Calculated properties

1. Ag<sub>3</sub>Bi<sub>2</sub>K<sub>3</sub> [R-3m, no. 166]: r2SCAN net magnetic moment μ 0.0 Bohr magnetons per atom
2. GeMoO<sub>10</sub>V<sub>2</sub> [P2<sub>1</sub>, no. 4]: r2SCAN+U Li intercalation capacity 61 mAh/g
3. β-dimagnesium silicide: HSE06 computed band gap 0.6 eV; vs experiment: band gap 0.77 eV (antifluorite, 0 K)
4. LiO<sub>2</sub>Y [R-3m, no. 166]: r2SCAN computed direct gap E<sub>g</sub>^dir 3.98 eV
5. Mn<sub>2</sub>Ru<sub>3</sub>Si [Immm, no. 71]: r2SCAN crystallographic density D<sub>x</sub> 9.44 g/cm³, energy above the convex hull of competing phases 3 meV atom⁻¹, cohesive energy 5.41 eV per atom, density of states at the Fermi energy 0.52 per eV per atom
6. Ca<sub>3</sub>Cu<sub>3</sub>Hf<sub>8</sub>SrTe<sub>6</sub>Y<sub>2</sub> [I4/mmm, no. 139]: r2SCAN shear modulus μ 33 GPa, Young's modulus of elasticity 85 GPa
7. half-Heusler NbCoSb [F-43m]: r2SCAN bulk modulus 168 GPa
8. Al<sub>4</sub>CuGe<sub>2</sub>Na<sub>2</sub>Pt [P4/nmm, no. 129]: r2SCAN crystallographic density D<sub>x</sub> 5.12 g/cm³, energy above the convex hull of competing phases 35 meV atom⁻¹, cohesive energy 3.81 eV per atom, density of states at the Fermi energy 0.14 per eV per atom